Simulation summary

At the r2SCAN+U level, O6 Ti1 Y3 in #2 shows a maximum local magnetic moment of 0.67 μ_B, a μ0M of 0.00 T and an energy by which FM order is favored over the best competing order of -4 meV per magnetic atom.